Calculated properties

Calculations on the Ir<sub>2</sub>CuO<sub>6</sub> (100) surface in #136 (slab thickness = 4.5 Å) with SOGGA yield a vacuum work function of 6.09 eV. Calculations on the Zr<sub>5</sub>Ag (101) surface in #123 (slab thickness = 12.2 Å) with PET-OMat-S (machine-learned potential) yield a γ<sub>surf</sub> of 1.63 J/m^2. Calculations on NiAg<sub>4</sub>Al<sub>5</sub> in #6 with SG4 yield an electronic DOS in a window of about ±0.4 eV centered on the Fermi energy of 0.278 states/eV per atom. Calculations on the ZnRhF<sub>6</sub> (10-10) surface in #148 (slab thickness = 4.3 Å) with r2SCAN meta-GGA yield a largest on-site spin moment of 0.726 μB. With HSE06 hybrid DFT, we obtain for the RbMgCrBr<sub>6</sub> (11-20) surface in #149 (slab thickness = 6.6 Å) an EA of 5.28 eV. With DD-RSH-CAM, we obtain for Ba<sub>4</sub>HfO<sub>6</sub> in #167 a computed largest eigenvalue gap in the neighborhood of the Fermi level of 5.766 eV and a computed electronic gap between occupied and empty levels of 5.766 eV. With LDA (VWN), we obtain for the Ta<sub>2</sub>Nb (10-10) surface in #164 (slab thickness = 16.1 Å) an electronic DOS in a window of about ±0.2 eV centered on the Fermi energy of 1.420 states/eV per atom. Calculations on Fe<sub>i</sub><sup>0</sup> in marcasite iron disulfide in #58 (calculated in a cell of 24 atoms) with r2SCAN meta-GGA yield a computed electronic gap between occupied and empty levels of 0.000 eV. Calculations on Ge<sub>i</sub><sup>0</sup> in CoNbGe<sub>2</sub> in #129 (32-atom cell, μ<sub>i</sub> = μ<sub>i</sub>(pure element)) with HSE06 hybrid DFT (remark: doubtful: it includes the strain energy of another functional's geometry) yield a formation enthalpy of 5.12 eV. With r2SCAN+D3(BJ)-ATM, we obtain for the TiSnSb (100) surface in #70 (slab thickness = 8.2 Å) a γ<sub>surf</sub> of 1.30 J/m^2. With PET-OMat-S (machine-learned potential), we obtain for the SrSc<sub>4</sub>Zn<sub>5</sub> (101) surface in #123 (slab thickness = 10.0 Å) a γ<sub>surf</sub> of 1.09 J/m^2. With HSE06 hybrid DFT, we obtain for ordered In<sub>0.8</sub>Al<sub>0.2</sub>P<sub>0.2</sub>As<sub>0.8</sub> in #119 a computed largest eigenvalue gap in the neighborhood of the Fermi level of 0.958 eV and a computed electronic gap between occupied and empty levels of 0.958 eV. Calculations on the Ta<sub>3</sub>Mo<sub>2</sub>Rh (010) surface in #65 (slab thickness = 20.1 Å) with vdW-DF-cx yield a vacuum work function of 4.53 eV. With r2SCAN meta-GGA, we obtain for W<sub>Hf</sub> in Ca<sub>2</sub>HfIr<sub>3</sub> in #194 (doped with 25% tungsten) a lattice constant a of 5.676 Å, a c of 8.135 Å, an average bond length at the dopant site (6 nearest neighbors) of 2.590 Å and a change in cell volume per atom of -1.446 %. Calculations on Fe<sub>2</sub>Pt<sub>5</sub>Ni<sub>3</sub> in #12 with DFT (PBEsol) yield a D<sub>calc</sub> of 16.06 g/cm3, an average nearest-neighbor distance of 2.614 Å, a lattice constant a of 8.164 Å, a lattice parameter b of 3.803 Å, a c of 8.421 Å and a lattice angle β of the conventional cell of 92.38 degrees. Calculations on V<sub>Sc</sub><sup>0</sup> (next to 1 P and 4 S) in Sc<sub>8</sub>P<sub>3</sub>S<sub>4</sub> in #12 (calculated in a cell of 30 atoms) with DFT-LDA yield an electronic DOS in a window of about ±0.4 eV centered on the Fermi energy of 0.430 states/eV per atom.